First-principles data

DFT (r2SCAN) gives the (10-14) facet of rhombohedral NaTbO2 (R-3m) (remark: 4f levels left out) an E_vac − E_VBM of 4.57 eV.

DFT (r2SCAN) gives monoclinic Hg11Cd12CoO24 (C2/m) (remark: the magnetic order is undecided) a largest atom-resolved magnetic moment of 2.26 μB, a volume magnetization μ_0M of 0.04 T and a magnetic energy difference ΔE = E_other − E_FM (lowest-energy other order) of 0.0 meV per magnetic atom.

r²SCAN+rVV10 gives the (001) surface of Zr2Pd (I4/mcm) a work function Φ of 3.95 eV.

DFT (LDA) gives tetragonal YAu2Si2 (I4/mmm) a crystal density of 10.17 g/cm^3, an energy above the convex hull of competing phases of -16 meV atom⁻¹ and a density of states at the Fermi level of 0.24 per eV per atom.

RPBE gives the (121) facet of monoclinic Y4CoSe3 (P2/c) an E_ad of H using RPBE of -1.00 eV, an E_ads of OH (RPBE) of -1.64 eV and an energy of adsorption of H minus that of OH using the Hammer–Hansen–Nørskov revised PBE (RPBE) functional of 0.64 eV.

Experiment gives PbTe (Fm-3m) a formation enthalpy of -70.7 kJ/mol (298 K). HSEsol predicts that zinc-blende PbTe (F-43m) (no spin) has a formation energy of -0.15 eV per atom.

DFT (r2SCAN) gives the (120) facet of monoclinic Y15CoO16(O2)8 (Cm) (remark: may be polar) a surface energy of 1.02 J/m^2.

DFT (r2SCAN) predicts that the (210) surface of BiGa15N16 (Im-3m) (remark: perhaps lowered by a distortion) has a surface energy of 0.76 J/m^2.

r²SCAN+rVV10 predicts that monoclinic InSbSe (C2/m) has an average volume per atom of 31.1 A^3/atom.

DFT (r2SCAN) predicts that triclinic copper metavanadate (P-1) (element: O) has an average O 1s screening shift of 0.90 eV.

r²SCAN+rVV10, without spin-orbit coupling, averaged at 300 K, over all directions gives orthorhombic CuMnGaS3 (C222_1) a direction-averaged hole mass of 2.06 m_0.

the study of doping limits (r²SCAN, against HSE06's band edges) predicts that monoclinic ordered Cu2Cd0.6Zn0.4SnS4 (C2) has an n-type doping limit (E_CBM − E_F) of 0.34 eV and a p-type doping limit above the VBM of 0.24 eV.

DFT (r2SCAN) gives the (001) surface of Na2Nd2PtO6 (C2) a surface energy of 1.21 J/m^2.

DFT (r2SCAN) predicts that monoclinic silver zinc phosphate (P2_1/c) has a formation energy of -1.80 eV per atom.

DFT (r2SCAN) predicts that the (10-17) facet of rhombohedral Ta4Nb3 (R-3m) has a work function Φ of 4.71 eV.

r²SCAN+rVV10 gives monoclinic CrNi5 (C2/m) (remark: the magnetic order is undecided) a magnetic moment of 0.00 Bohr magnetons per atom.